optB88-vdW//r2SCAN+rVV10 predicts that the reaction O-H* + Hf(NMe2)4 → O-Hf(NMe2)3* + HNMe2 (Hf(NMe2)4 = tetrakis(dimethylamido)hafnium) at a full inhibitor layer of 1,3-diisopropylimidazol-2-ylidene (bound by IiPr + H* → C9H17N2*; 0.7 per nm²) on amorphous SiO2 with 4.1 OH per nm² (1.45 nm² cell) (remark: not checked against measurements; one patch of a glass that a learned potential made; the slab has a lower form) has an energy of the adsorbed products relative to the separated reactants of -2.46 eV and a ΔE_rxn (separated reactants → separated products) of -1.75 eV.

RPBE//r2SCAN+rVV10 predicts that the reaction EtSH → SEt* + H* (by S-H scission; EtSH = ethanethiol) on clean (0001) surface of ruthenium (A = 1.01 nm² per cell) (remark: not checked against measurements) has an energy of the adsorbed products relative to the separated reactants of -1.98 eV.